Calculated properties

[r2SCAN] M-TbTaO4: hole effective mass at 10 degrees from the direction perpendicular to the ab plane = 1.1 m0, hole effective mass m_h* at 10° from [100] = 3.0 m0, effective mass of holes in the b direction = 6.3 m0
[r2SCAN] Er6Ni2Ga (Immm): spectral width of the hyperbolic regime = 0.00 eV, mean interband ε″ (800–2500 nm) = 39